DFT results

We ran SCAN on RhAgNiAl5 in P3m1 and found that its electronic density of states near the Fermi level (within about 0.2 eV) is 0.231 states/eV per atom.

When CV₂ in P3̄m1 (+2% biaxial strain in the (11-20) plane, other dimensions held) is calculated with r²SCAN (remark: doubtful: the average over energy may be far from the value at the Fermi level itself, and can even change the other way), the electronic density of states near the Fermi level (within about 0.2 eV) is 0.421 states/eV per atom.

When HfRh4In2Si in P4/mmm is calculated with r2SCAN+SOC, the electronic density of states near the Fermi level (within about 0.2 eV) is 0.431 states/eV per atom.

We ran r²SCAN on WAs in P4/nmm and found that its electronic density of states near the Fermi level (within about 0.2 eV) is 0.456 states/eV per atom and its Fermi velocity averaged over the Fermi surface is 6.516 10⁵ m/s.

When YSc2P3 in I4/mmm is calculated with GGA-PBEsol, the electronic density of states near the Fermi level (within about 0.2 eV) is 0.129 states/eV per atom, the VRH shear modulus G is 63.28 GPa, the Hill-averaged Young's modulus is 156.2 GPa, the elastic stiffness coefficient c11 is 176.5 GPa, the elastic stiffness coefficient c12 is 83.58 GPa and the elastic stiffness coefficient c13 is 32.03 GPa.

When AlAgY in P6̄2m is calculated with GGA-PBEsol, the electronic density of states near the Fermi level (within about 0.2 eV) is 0.624 states/eV per atom and the E − E(Imm2) is 12.17 meV per atom.

When InZn₄Pt₂Si in P6̄m2 (on the lattice of Pt2Zn4AlSi) is calculated with GGA-PBEsol, the electronic density of states near the Fermi level (within about 0.2 eV) is 0.169 states/eV per atom.

When Al₂Co₂Y in I4/mmm is calculated with vdW-DF-cx, the electronic density of states near the Fermi level (within about 0.2 eV) is 0.849 states/eV per atom.

We ran LDA+SOC on AlAuTi in P6₃/mmc (+1.5% biaxial strain in the (10-10) plane, other dimensions held) and found that its electronic density of states near the Fermi level (within about 0.2 eV) is 0.980 states/eV per atom.

When Ni₃Pd₂PtCo₄ in P4mm is calculated with GGA-PBEsol, the electronic density of states near the Fermi level (within about 0.2 eV) is 1.312 states/eV per atom, the DOS spin polarization near EF is -70.23 %, the VRH shear modulus G is 99.12 GPa, the Hill-averaged Young's modulus is 259.9 GPa, the elastic stiffness coefficient c11 is 401.4 GPa and the elastic stiffness coefficient c12 is 110.9 GPa.

We ran DFT-LDA on layered perovskite Sr2MoO4 in I4/mmm and found that its electronic density of states near the Fermi level (within about 0.2 eV) is 0.364 states/eV per atom.

When Ta₂LaGe₂ in I4/mmm (+1.5% biaxial strain in the (100) plane, other dimensions held) is calculated with TASK, the electronic density of states near the Fermi level (within about 0.2 eV) is 0.264 states/eV per atom.

When Cu₂Y₂Cd in P4/mbm (on the lattice of MgY2Cu2) is calculated with HSE03, the electronic density of states near the Fermi level (within about 0.2 eV) is 0.847 states/eV per atom.

When nickel disulfide (NiS₂) in Pnnm is calculated with DFT-LDA, the electronic density of states near the Fermi level (within about 0.2 eV) is 0.752 states/eV per atom.

When CuRu₂Nb in P4/mmm is calculated with DFT-LDA, the electronic density of states near the Fermi level (within about 0.2 eV) is 1.074 states/eV per atom and the Fermi velocity averaged over the Fermi surface is 3.109 10⁵ m/s.

When InZr₂Hf in P4/mmm is calculated with HSE, the electronic density of states near the Fermi level (within about 0.2 eV) is 0.633 states/eV per atom.

We ran WC on PbGeAs₂ in Fdd2 and found that its electronic density of states near the Fermi level (within about 0.2 eV) is 0.373 states/eV per atom.

We ran rVV10 on AlRh₂Ti in Fm3̄m and found that its electronic density of states near the Fermi level (within about 0.2 eV) is 0.885 states/eV per atom, its Fermi velocity averaged over the Fermi surface is 2.452 10⁵ m/s, its elastic stiffness coefficient c11 is 179.8 GPa, its elastic stiffness coefficient c12 is 197.3 GPa and its elastic stiffness coefficient c44 is 91.05 GPa.

When Fe₃Mn in Pmmn is calculated with r²SCAN, the electronic density of states near the Fermi level (within about 0.2 eV) is 1.099 states/eV per atom, the DOS spin polarization near EF is -35.19 % and the largest local spin magnetic moment μ_spin is 3.033 μB.

When Ni₇Hf in P6̄m2 is calculated with r²SCAN, the electronic density of states near the Fermi level (within about 0.2 eV) is 1.317 states/eV per atom, the DOS spin polarization near EF is -72.96 %, the VRH shear modulus G is 62.71 GPa, the Hill-averaged Young's modulus is 170.3 GPa, the elastic stiffness coefficient c11 is 286.4 GPa and the elastic stiffness coefficient c12 is 166.6 GPa.

We ran r²SCAN on GaCo₄Sc₅ in P4/mmm (+0.8% uniaxial strain along [100]) and found that its electronic density of states near the Fermi level (within about 0.2 eV) is 0.371 states/eV per atom, its DOS spin polarization near EF is 15.24 % and its largest local spin magnetic moment μ_spin is 1.176 μB.

We ran HSE06+D3(BJ) on Te₃As₄ in R3̄m (remark: doubtful: the average over energy may be far from the value at the Fermi level itself, and can even change the other way) and found that its electronic density of states near the Fermi level (within about 0.2 eV) is 0.098 states/eV per atom.

We ran vdW-DF-cx on MoCdN₂ in P6₃mc and found that its electronic density of states near the Fermi level (within about 0.2 eV) is 0.153 states/eV per atom.

We ran r2SCAN+SOC on Nb₂TiZr₃Ge₄ in Amm2 (+4.5% shear strain between [001] and [010]) and found that its electronic density of states near the Fermi level (within about 0.2 eV) is 0.455 states/eV per atom.